ωB97M-V//ωB97X-D3(BJ) predicts that dissociative ionization of gaseous TaOF into TaO + F⁺ + 2 e⁻ by electron impact (remark: not checked against measurements; spin-contaminated) has a thermochemical threshold energy at 0 K of 23.33 eV.

PBEsol ΔSCF on r2SCAN+rVV10 geometries gives a C atom (in C9H10O2Ru; bonded to O and Ru) of reacted RuCpEt(CO)2 (inserted into a surface Si-N bond) on amorphous Si3N4 with NH2 and NH surface densities of 4.3 and 4.3 nm⁻², respectively (coverage 0.86 per nm²) (remark: not checked against measurements; one small patch, and a learned potential made the glass; the surface is metastable, as it has a lower form; other products may be lower) a core-level C 1s binding-energy shift (relative to C bonded to O and Ru in gaseous RuCpEt(CO)2) of -2.64 eV.

r2SCAN gives cubic TiSrO3 (space group #221) (cubic perovskite structure, in tension along [100], other stresses relaxed) (remark: in r2SCAN the structure is unstable, or nearly so, even before it's strained; on a k-mesh that may miss the band edges) a calculated band gap (at 0% tensile strain) of 2.25 eV, a calculated band gap (at 1% tensile strain) of 2.22 eV, a calculated band gap (at 2.5% tensile strain) of 2.16 eV, a calculated band gap (at 5% tensile strain) of 2.08 eV, a calculated band gap (at 7.5% tensile strain) of 2.01 eV and a calculated band gap (at 10% tensile strain) of 1.94 eV.

r2SCAN predicts that orthorhombic Hf0.5Zr0.5O2 (Pbcn, nonpolar) doped with 3.12 cation% Gd and 1.56 anion% F (stress-free, one quasi-random Zr16Hf15GdO63F cell) (remark: not checked against measurements) has a shortest edge of the pseudocubic cell of 4.969 Å, a middle edge of the pseudocubic cell of 5.235 Å and a longest edge of the pseudocubic cell of 5.727 Å.

HISS predicts that the (v_Ga–v_N) defect complex in wurtzite GaN (space group #186) (net spin 1 μB at charge +1 and 0 μB at charge 0) (remark: such barriers missed their lab check, and real ones can be far lower) has a classical capture barrier from the configuration-coordinate curves (electron capture at charge +1) of 0.92 eV, a Marcus capture barrier (electron capture at charge +1) of 0.94 eV and a Marcus capture barrier (hole capture at charge 0) of 0.30 eV.

r2SCAN+rVV10 gives a surface O atom (bonded to 3 Ru, and to Ti of the adsorbate; 0.4 Å above the adsorbate-free surface's top heavy atom; one of 2 alike) beside reacted TiCl4 (split into Cl3Ti (on O and Ru) and Cl (on Ru)) on Ru(0001) surface with a 1/4 ML p(2×2) oxygen adlayer in hcp hollow sites (coverage 0.99 per nm²) (remark: other products may be lower) a shortest bond length O-Ru of 2.19 Å, a longest bond length O-Ru of 2.25 Å and a bond length O-Ti (to the adsorbate) of 1.83 Å.

r2SCAN+rVV10 gives a surface Ta atom (bonded to 4 N, and to O of the adsorbate; level with the adsorbate-free surface's top heavy atom) beside reacted O3 (split into 3 × O (on Ta)) on clean (100) facet of the cubic polymorph of TaN (distorted structure) (coverage 0.65 per nm²) (remark: the thin slab distorts; the surface is metastable, as it has a lower form; other products may be lower) a shortest bond length Ta-N of 2.05 Å, a longest bond length Ta-N of 2.33 Å and a bond length Ta-O (to the adsorbate) of 1.72 Å.

r2SCAN+SOC + a Boltzmann size-effect model predicts that CaAg2Ge2 (space group I4/mmm) (averaged over orientations, single crystal with fully diffuse surfaces) (remark: not checked against measurements; its bulk resistivity comes from a calculation that missed its lab check) has a thin-film resistivity at 295 K (5 nm thick) of 27.4 μΩ cm, a thin-film resistivity at 295 K (10 nm thick) of 20.0 μΩ cm, a thin-film resistivity at 295 K (20 nm thick) of 16.0 μΩ cm and a thin-film resistivity at 295 K (50 nm thick) of 13.5 μΩ cm.

r2SCAN+rVV10 predicts that tBuNH2 adsorbed on TiN(111), with a full layer of NH in the places of the next N (coverage 1.08 per nm², intact) (remark: not checked against measurements; an idealized termination) has an adsorption energy (negative if bound) of -0.48 eV.

transition-state theory on ωB97M-V//r2SCAN+rVV10 gives the reaction O-SiH3* + NH3 → O-SiH2(NH2)* + H2 (co-reactant's ligand exchange; following O-H* + SiH3(NiPr2) → O-SiH3* + HNiPr2; the grafted Si is bonded to one O of the surface) on α-cristobalite SiO2(101) with 4.9 single Si-OH groups per nm² (1.63 nm² cell) (remark: r2SCAN+rVV10 missed its lab check on barriers; a higher saddle may lie on the way) a log10 of the rate constant of crossing the barrier in s⁻¹ (from the adsorbed state, 300 °C) of -1.7 and a log10 of the rate constant of crossing the barrier in s⁻¹ (from the adsorbed state, 400 °C) of 0.0.

PBEsol ΔSCF on HSE06 geometries gives an N atom (bonded to 4 Ga at 1.92 to 1.96 Å; 1.6 Å into the GaN from the interface at the Ga face (0001) of GaN) in a stack of HfO2/GaN(0001) stack (remark: atoms' shifts narrowly missed their lab check; one small model of the interface) a core-level N 1s binding-energy shift (relative to the mean line inside the GaN) of 0.09 eV, an initial-state part of the N 1s shift (relative to the mean line inside the GaN) of 0.06 eV and a final-state (screening) part of the N 1s shift (relative to the mean line inside the GaN) of 0.03 eV.

LAK + defect scattering theory predicts that B on Si's site in NiSi2 (space group Fm-3m) (remark: not checked against measurements; the real crystal may never be dilute in its defects) has a residual resistivity in the dilute limit of 1.09 μΩ cm per at.%.

r2SCAN gives a Zn atom (bonded to 5 O; 3.04 Å from the defect) at interstitial H (charge -1; as H on metal; nearest metals Ga at 1.6 Å, Zn at 1.7 Å, In at 2.9 Å, Zn at 3.0 Å and Zn at 3.5 Å) in amorphous InGaZnO4 (remark: not checked against measurements; a learned potential made the glass; usually not the lowest form at this charge; includes a lasting rearrangement of the glass; without the cell's charged background, about 0.2 eV higher per unit of positive charge; with the core hole its sign may differ) an initial-state Zn 1s binding-energy shift (relative to its element's mean in the defect-free film) of -0.36 eV and an initial-state Zn 1s binding-energy shift (relative to the same atom without the defect) of -0.44 eV.

r2SCAN+rVV10 predicts that the hydroxylated (0001) surface of α-Al2O3 (15.3 bridging OH per nm²) after OH-to-Cl exchange of 5.1 per nm² (1.37 nm² cell) (remark: a rebuilt layer, which a real surface needn't reach) has a number of broken back bonds in the cell of 6.

transition-state theory on rev-vdW-DF2//r2SCAN+rVV10 predicts that MoO2Cl2 adsorbed on a full inhibitor layer of pyridine (bound by pyridine → C5H4N* + ½ H2; 4.7 per nm²) on clean tungsten (110) surface (1.48 nm² cell) (remark: not checked against measurements; it binds more strongly between the inhibitors; the adsorbed precursor is ionized, so this holds only at about one per cell; with estimated vibrations) has a Arrhenius activation energy of molecular desorption (400 °C) of 0.68 eV, a log10 of the rate constant of molecular desorption in s⁻¹ (250 °C) of 9.8, a log10 of the rate constant of molecular desorption in s⁻¹ (400 °C) of 11.3 and a log10 of the rate constant of molecular desorption in s⁻¹ (550 °C) of 12.2.

PBEsol gives the 180-degree domain wall lying in (110) in ferroelectric Pca21 HfO2 (with the tetragonal pattern kept and the polar layers in register) (remark: not checked against measurements) a wall energy of 363.9 mJ/m², a barrier for the whole wall to move one step (with oxygen staying in its cation tetrahedron) of 78.3 mJ/m² and a change in polarization across the wall (with oxygen staying in its cation tetrahedron) of 108.7 μC/cm².